| compound | space group | system | method | remark | result |
|---|---|---|---|---|---|
| tetragonal SrNb5O8 | P4/m, no. 83 | Ta substitutional on Nb (4-fold site), 1/10 substitution | PET-MAD-S 1.6 (machine-learned potential) | - | substitution energy E_sub 0.0 eV |
| cubic V3Al2C | P4132, no. 213 | - | optB86b-vdW | - | N(E) within ~0.4 eV of E_F 0.544 states/eV per atom |
| monoclinic Hg3TeSe2 | Pm, no. 6 | - | PET-OMat-S+D3(BJ) (machine-learned potential) | - | highest phonon frequency at q = 0 for the cell used in the calculation 167.2 cm⁻¹; alloy formation enthalpy from the R3m parent compounds HgSe and HgTe 6.179 meV/atom |
| rhombohedral lead sesquioxide(11-20) slab | R-3, no. 148 | film thickness 11.5 Å | optPBE-vdW | - | ionisation energy 6.1 eV |
| monoclinic bismuth niobate(010) slab | C2/c, no. 15 | film thickness 5.6 Å | r2SCAN+D3(BJ)-ATM | - | γ_surf 1.0 J/m² |
| Ti3Co2Cu | - | (110) surface slab, ~8 Å thick, outermost Co replaced by Ir | GGA-PBEsol | doubtful | largest atomic spin magnetic moment 0.250 Bohr magnetons |
| tetragonal HfPt2Ni | P4/mmm, no. 123 | Ta substitutional on Hf, 1/8 substitution | GGA-PBEsol | - | substitution energy E_sub 1.9 eV |
| cubic TiTaMoRh | F-43m, no. 216 | Mn substitutional on Mo, 1/8 substitution | HSE | - | N(E) within ~0.4 eV of E_F 0.403 states/eV per atom |
| orthorhombic Hg3STe2(100) slab | Imm2, no. 44 | film thickness 6.7 Å | vdW-DF-cx | - | E_vac − E_CBM 4.4 eV |
| tetragonal Sc3Ru2Al(101) slab | P4/mmm, no. 123 | film thickness 12.3 Å | rev-vdW-DF2 | doubtful: it includes the strain energy of another functional's geometry | γ_surf 2.2 J/m² |
| Ba2Sr2Se3Te | Pmmm | - | MACE-MPA-0 (machine-learned potential) | - | ΔH_f -1.9 eV/atom |
| hexagonal Hf6CuTe2 | P-62m, no. 189 | - | GGA-PBEsol | - | calculated band gap E_g 0.0 eV |
| tetragonal Rb4RhO5 | I4, no. 79 | - | PBEsol+DMFT | - | largest screened d-shell local moment in the paramagnetic phase 1.727 Bohr magnetons; largest instantaneous d-electron local moment 2.185 Bohr magnetons |
| FeIr8 | I4/mmm | (110) surface, 11.4 Å film | PBEsol+DMFT | - | largest screened d-shell local moment in the paramagnetic phase 1.178 Bohr magnetons; largest instantaneous d-electron local moment 2.160 Bohr magnetons; QP mass enhancement 1.345 |
| LaYInGa | - | (110) surface slab, ~8 Å thick, outermost In replaced by Sn | r²SCAN | - | N(E) within ~0.2 eV of E_F 0.738 states/eV per atom |
| orthorhombic TaWAs2 | Amm2, no. 38 | - | rVV10 | - | calculated band gap E_g 0.0 eV |